First-principles data

Compound & Space group & Functional & Number of 3d electrons per zinc atom in filled states & Occupied Zn 3d band center relative to the valence band maximum [eV] & Number of 3p electrons per chlorine atom in filled states & Occupied Cl 3p band center relative to the valence band maximum [eV] \\
\hline
TlBiZn2Cl8 & R-3 & r2SCAN+rVV10 & 10 & -5.31 & 5.6 & -1.84 \\